Computed values

At the PBEsol on r²SCAN+rVV10 geometries level, a free-standing (-111) film of 6 cation layers cut from monoclinic (P21/c) HfO2 (with 2 H2O taken up on each face, doped with 2 La for Hf and 1 O vacancy per 44 Å² cell, dopants in the second cation layer) (remark: the same calculation in r2SCAN+rVV10 missed its lab check) shows a segregation energy from the film's middle (negative if favorable) of -0.210 eV per La.
According to PBEsol on r²SCAN+rVV10 geometries, a Pca2_1 Hf0.5Zr0.5O2 (010) slab in vacuum (6 cation layers) (polar axis c, Hf and Zr in alternate planes, 2×1 cell, bare, doped with 1 La for Hf and 1 interstitial H per 53 Å² cell, dopants in the outermost cation layer) (remark: the same calculation in r2SCAN+rVV10 missed its lab check; the doped film is only metastable with the dopants in the middle; includes a lasting rearrangement of the host with the dopants in the middle) has a segregation energy from the film's middle (negative if favorable) of -1.502 eV per La.